SnPtS₄ [No. 74], (110) facet, slab thickness = 5.1 Å by PBEsol => electron affinity 5.32 eV
Zr₃Ta₂C₅ [No. 12], point defect Ti_Zr (site 2 of 2), 1 in every 9 substituted by r2SCAN+SOC (remark: doubtful) => electronic density of states near the Fermi level (within about 0.4 eV) 0.260 states/eV per atom
TaWS2Se2 [P-6m2] by r2SCAN (remark: doubtful) => electronic density of states near the Fermi level (within about 0.4 eV) 0.367 states/eV per atom
monoclinic InGaO₃, (100) facet, slab thickness = 12.7 Å by r2SCAN => VBM depth below vacuum 6.93 eV
In₆TeSSe₄ [No. 8], freestanding sheet, thickness of 2 layers by PBE+D3(BJ) (remark: doubtful) => electron affinity 4.40 eV
AuAl [No. 62] by LDA => electronic density of states near the Fermi level (within about 0.2 eV) 0.238 states/eV per atom
FeCo₃, (001) thin film, t_film ≈ 8 Å, surface ∥ parent {111}_cubic by PBEsol => electronic density of states near the Fermi level (within about 0.2 eV) 1.090 states/eV per atom, spin polarization near EF -66.21 %, largest local spin magnetic moment μ_spin 2.650 μB
alpha-quartz SiO₂, (101̄0) facet, slab thickness = 11.6 Å by r2SCAN => electron affinity 4.41 eV [observed: SiO2 (phase not stated): electron affinity 0.9 eV]
AlBNP [No. 8], (010) facet, slab thickness = 6.1 Å by PBE+D3(BJ) => electron affinity 3.69 eV
Ba₂LaTaO₆ [No. 148], point defect Liᵢ⁰, supercell size: 30 atoms, reference: pure elements by r2SCAN+rVV10 (remark: doubtful: it includes the strain energy of another functional's geometry) => defect formation energy 2.02 eV
KYF₄, (112̄0) thin film, thickness t ≈ 8 Å (ordered-cell indices), Rb substitution at the outermost K sites by r2SCAN => VBM depth below vacuum 7.91 eV
ordered Hf₀.₅Zr₀.₅N [No. 187] by PET-OMAD-S (machine-learned potential) => G_VRH 149.3 GPa, modulus of elasticity (Hill average) 369.8 GPa, single-crystal elastic constant C11 444.8 GPa, single-crystal elastic constant C12 148.9 GPa, single-crystal elastic constant C13 119.5 GPa, single-crystal elastic constant C33 458.1 GPa
Pb₂SnSe₃ [No. 164], (112̄0) facet, slab thickness = 8.6 Å by MACE-MPA-0 (machine-learned potential) => surface energy 0.19 J/m²
CuGaI₄ [No. 12] by PBE+D3(BJ) => mean nearest-neighbour (NN) distance of iodine for a coordination number of 3 2.818 Å
HfZr2TiO8 [I-4], neutral Zr interstitial, 24-atom cell, from the pure elements by PBEsol (remark: doubtful) => defect formation energy 1.85 eV
Sc₂TiSiO₇ [No. 8], (010) facet, slab thickness = 8.7 Å by PW91 => electron affinity 2.31 eV